Computed values

At the HSE06 level, Zn3Ga2Se6 (R3) (ε_[0001] = -1%, uniaxial) shows a computed band gap Eg of 2.3 eV.
At the PET-MAD-S 1.6 (machine-learned potential) level, wurtzite zinc monoxide (P63mc) ((10-10) in-plane biaxial strain of -2.25%, no out-of-plane cell relaxation) shows an energy relative to the unstrained structure of 12.43 meV/atom and a mean in-plane stress (negative in compression) of -7.786 GPa.